First-principles data

an O vacancy near the interface of GeO2 on Ge(001), 0.6 Å into the amorphous GeO2 from interface 1, total charge +1, reaction: among the atoms of Ge-H-Ge, a step that breaks Ge-H and forms Ge-Ge and O-H / r²SCAN (remark: one path at one site in one model; may include a change elsewhere in the stack; the products have a lower arrangement; not checked against measurements) / reaction energy (final less initial state) 0.31 eV
V_O near the a-SiO2/a-InGaZnO4 interface, 0.8 Å into the amorphous InGaZnO4 from interface 1, total charge 0, reaction: among the atoms of the O vacancy + H2, a step that breaks Ga-H, In-O, In-O, In-Si and O-H and forms Ga-H, In-O, In-O and Si-H / r²SCAN (remark: one path at one site in one model; not checked against measurements) / reaction energy (final less initial state) -0.28 eV
nitrogen vacancy (V_N) in the vicinity of the Si2N2O/Si(001) interface, 1.4 Å into the amorphous Si2N2O from interface 1, total charge +1, reaction: among the atoms of the N vacancy + H2, a step that breaks N-Si, Si-Si and H-H and forms Si-H and Si-H / HISS (remark: one path at one site in one model; not checked against measurements) / reaction energy (final less initial state) -0.22 eV
regular Al-O bond near the interface of amorphous Al2O3 on β-Ga2O3(-201), 1.7 Å into the amorphous Al2O3 from interface 1, total charge 0, reaction: among the atoms of Al-O + H2, a step that breaks Al-O and forms Al-H / r²SCAN+rVV10 (remark: one path at one site in one model; an end point may not be fully relaxed; the path dips below its start; not checked against measurements) / reaction energy (final less initial state) -0.16 eV
regular O atom near the a-HfO2/a-In3GaZn2O8 interface, 3.4 Å into the amorphous HfO2 from interface 1, total charge +1, reaction: among the atoms of O-H, a step that breaks O-H and forms Zn-O and O-H / HISS (remark: one path at one site in one model; not checked against measurements) / reaction energy (final less initial state) 0.00 eV
V_O near the a-Al2O3/a-In3GaZn2O8 interface, 0.6 Å into the amorphous In3GaZn2O8 from interface 2, total charge +2, reaction: H in the O vacancy + H on a nearby anion → the vacancy + H2 / HSE (remark: one path at one site in one model; the end is hardly a minimum; the reactants have a lower arrangement; not checked against measurements) / reaction energy (final less initial state) 1.15 eV
threefold-coordinated C atom with one dangling bond and three Si neighbours, near the interface between Al2O3 and 4H-SiC(0001), 0.9 Å into the 4H-SiC from interface 2, the C face, (000-1), of 4H-SiC against Al2O3, total charge 0, reaction: C• + H2 → C-H + H / r²SCAN+rVV10 (remark: one path at one site in one model; the released atom ends up bonded, not free; the start is hardly a minimum; the products have a lower arrangement; the same calculation in HSE06 missed its lab check) / reaction energy (final less initial state) -0.27 eV
V_O near the a-HfO2/a-InGaZn4O7 interface, 2.9 Å into the amorphous InGaZn4O7 from interface 2, total charge +1, reaction: H in the O vacancy → the vacancy + H on a nearby anion / HISS (remark: one path at one site in one model; an end point may not be fully relaxed; may include a change elsewhere in the stack; not checked against measurements) / reaction energy (final less initial state) 0.52 eV
a regular Ga-O bond near the interface of amorphous HfO2 on amorphous InGaZnO4, 1.4 Å into the amorphous InGaZnO4 from interface 2, total charge 0, reaction: among the atoms of Ga-O + H2, a step that breaks Ga-O and H-H and forms Ga-O, In-H, Zn-O and O-H / HISS (remark: one path at one site in one model; not checked against measurements) / reaction energy (final less initial state) -0.18 eV
V_O near the a-Al2O3/a-InGaZnO4 interface, 6.4 Å into the amorphous InGaZnO4 from interface 1, total charge 0, reaction: the O vacancy + H2 → 2 H on its cations / HSE (remark: one path at one site in one model; an end point may not be fully relaxed; not checked against measurements) / reaction energy (final less initial state) 0.54 eV
a Si dangling bond (backed by three O) near the interface of SiO2 on Si0.5Ge0.5(001) strained to Si, 3.6 Å into the amorphous SiO2 from interface 2, total charge 0, reaction: Si• + H2O → Si-OH + H / LC-ωPBE (remark: one path at one site in one model; an end point may not be fully relaxed; the path dips below its start; the path dips below its end; not checked against measurements) / reaction energy (final less initial state) -0.36 eV
O vacancy near the interface of SiO2 on both polar faces of 4H-SiC, 0.4 Å into the amorphous SiO2 from interface 2, the C face, (000-1), of 4H-SiC against SiO2, total charge +1, reaction: among the atoms of Si-H-C, a step that breaks C-H and forms C-Si and O-H / r²SCAN (remark: one path at one site in one model; the products have a lower arrangement; not checked against measurements) / reaction energy (final less initial state) 1.37 eV
an N dangling bond (backed by two Si) near the interface of Si3N4 on the polar faces of GaN, 2.7 Å into the amorphous Si3N4 from interface 1, the Ga face, (0001), of GaN against Si3N4, total charge 0, reaction: N-H + H′2 → N-H′ + HH′ / HISS (remark: one path at one site in one model; the bonds that change differ from those named; an end point may not be fully relaxed; the path dips below its start; not checked against measurements) / reaction energy (final less initial state) -1.02 eV
an As dangling bond (backed by one As, one Ga and one In) near the interface of Al2O3 on As-terminated In0.5Ga0.5As(001), 1.3 Å into the In0.5Ga0.5As from interface 1, the upper As-terminated (001) face of In0.5Ga0.5As against Al2O3, total charge 0, reaction: As-H + HF → As-F + H2 / HSE (remark: one path at one site in one model; an end point may not be fully relaxed; the path dips below its start; not checked against measurements) / reaction energy (final less initial state) 0.31 eV
a regular O atom near the interface of amorphous SiO2 on β-Ga2O3(-201), 5.8 Å into the amorphous SiO2 from interface 2, total charge +1, reaction: among the atoms of O-H, a step that breaks O-H and forms O-H / r²SCAN (remark: one path at one site in one model; not checked against measurements) / reaction energy (final less initial state) 0.32 eV
Si dangling bond back-bonded to three Si atoms near the HfSiO4/Si(001) interface, 0.6 Å into the Si from interface 1, the upper (001) face of Si against HfSiO4, total charge 0, reaction: Si• + HF → Si-F + H / r²SCAN+rVV10 (remark: one path at one site in one model; the released atom ends up bonded, not free; not checked against measurements) / reaction energy (final less initial state) 0.78 eV